Computed values

Ta3Mo4 (space group R-3m), (0001) surface, 13.0 Å film; N12; work function φ 3.62 eV
(110)-oriented TiNi₄Al₅ surface (space group P4/mmm, tetragonal), d_slab = 8.1 Å; LDA; work function φ 4.64 eV
SrMgZn, (001)-cut slab, ~8 Å thick, indexed on the ordered crystal's axes; vdW-DF-cx; work function φ 0.81 eV
(112̄0)-oriented VMo₂CrN₄ surface (space group P6̄m2, hexagonal), d_slab = 5.5 Å; HSE06; work function φ 4.14 eV
(101̄0)-oriented CaAu₂In surface (space group P6₃/mmc, hexagonal), d_slab = 4.1 Å; PBEsol (remark: doubtful); work function φ 3.62 eV
La2Pd2SiAs (space group P-6m2), (11-20) surface, 4.3 Å film; r2SCAN; work function φ 3.64 eV
Mg₂HfZn₃, (101)-cut slab, slab thickness ca. 12 Å, Miller indices {310} in the underlying cubic lattice, In substitution at the outermost Mg positions; optB88-vdW; work function φ 3.95 eV
Ti8N3O2 (space group C2/m), (110) surface, 10.1 Å film; LDA; work function φ 3.09 eV